DFT results

With r2SCAN ΔSCF on r2SCAN+rVV10 geometries, we obtain for an N atom (in C4H12HfN2; bonded to 2 C and Hf, and to Hf of the surface) of the adsorbed product of the step O-H* + O-Hf(NMe2)3* → (O)2Hf(NMe2)2* + HNMe2 (earlier: Hf(NMe2)4 binds at O-H and loses NMe2 as HNMe2) on hydroxylated (-111) surface of monoclinic HfO2 with 2.3 terminal and 2.3 bridging OH groups per nm² (adsorbate coverage of 0.76 per nm²) (remark: not checked against measurements; the product may have lower forms) a core-level N 1s binding-energy shift (relative to N bonded to 2 C and Hf in gaseous Hf(NMe2)4) of 0.10 eV, an initial-state part of the N 1s shift (relative to N bonded to 2 C and Hf in gaseous Hf(NMe2)4) of 1.11 eV and a final-state (screening) part of the N 1s shift (relative to N bonded to 2 C and Hf in gaseous Hf(NMe2)4) of -1.01 eV. Calculations on an N atom (in a molecule with no bond to the surface; bonded to 2 C and Si) of intact adsorbed SiMe2(NMe2)2 on α-cristobalite SiO2 (101) with silanol number α_OH = 4.9 nm⁻² (single silanols) (adsorbate coverage of 0.61 per nm²) with HSE06 ΔSCF on r2SCAN+rVV10 geometries (remark: not checked against measurements) yield a core-level N 1s binding-energy shift (relative to N bonded to 2 C and Si in gaseous SiMe2(NMe2)2) of 0.28 eV. With PBEsol ΔSCF on r2SCAN geometries, we obtain for a complex of a substitutional Hf impurity at the Si site and a N vacancy in beta-Si3N4 (P63/m, No. 176) (charge +1, on the N site with 3 Si at 1.73 Å, atom: N with 2 Si at 1.70 to 1.71 Å and 1 Hf at 1.98 Å, 2.0 Å from the defect) (remark: such values missed their lab check) a core-level N 1s binding-energy shift (relative to the same site in the perfect crystal) of -0.18 eV and a core-level N 1s binding-energy shift (relative to the mean over N's sites in the perfect crystal) of -0.09 eV. Calculations on an N atom (bonded to 2 C and Si, and to Si of the surface; one of 2 alike) of intact adsorbed SiH(NMe2)3 on bare Si(100) p(2×2) surface with tilted dimers (adsorbate coverage of 0.85 per nm²) with PBEsol ΔSCF on r2SCAN+rVV10 geometries (remark: not checked against measurements; at best metastable, as a reacted form is lower) yield a core-level N 1s binding-energy shift (relative to N bonded to 2 C and Si in gaseous SiH(NMe2)3) of 1.98 eV. Calculations on an N atom (in C6H16N, which has no bond to the surface; bonded to H and 3 C) of reacted NEt3 (turned into C6H16N (with H from the slab, with no bond to the surface)) on 1 ML H(fcc)/Ru(0001) (adsorbate coverage of 0.99 per nm²) with RPBE ΔSCF on r2SCAN+rVV10 geometries (remark: not checked against measurements; other products may be lower; the hole is probably overscreened in this small cell; a charge-transfer final state, so the main line may lie higher) yield a core-level N 1s binding-energy shift (relative to N bonded to 3 C in gaseous NEt3, after adding the adsorbate-free surface's work function) of 3.51 eV. Calculations on an N atom (bonded to 3 Si at 1.69 to 1.97 Å; 2.0 Å from the defect's centre; 0.6 Å into the amorphous Si3N4 from the interface) at a Si dangling bond (backed by three N) (charge -1; 2.5 Å into the amorphous Si3N4 from the interface) in a stack of SiO2/Si3N4 (model 2) with HSE06 ΔSCF (remark: atoms' shifts narrowly missed their lab check; one small model of the interface) yield a core-level N 1s binding-energy shift (relative to the same atom without the defect) of -1.65 eV. With r2SCAN ΔSCF, we obtain for a complex of a substitutional B impurity at the Ga site and H in an interstitial position in wurtzite GaN (charge +1, atom: N with 1 H at 1.01 Å and 3 Ga at 1.94 to 1.95 Å, 1.0 Å from the defect) (remark: such values missed their lab check) a core-level N 1s binding-energy shift (relative to the perfect crystal) of 1.06 eV, an initial-state part of the N 1s shift (relative to the perfect crystal) of 0.63 eV and a final-state (screening) part of the N 1s shift (relative to the perfect crystal) of 0.43 eV. With HSE06 ΔSCF on r2SCAN+rVV10 geometries, we obtain for an N atom (bonded to 2 C and Hf) of intact adsorbed HfCp(NMe2)3 on pristine monoclinic ZrO2(-111) (adsorbate coverage of 0.75 per nm²) (remark: not checked against measurements) a core-level N 1s binding-energy shift (relative to N bonded to 2 C and Hf in gaseous HfCp(NMe2)3) of -0.49 eV.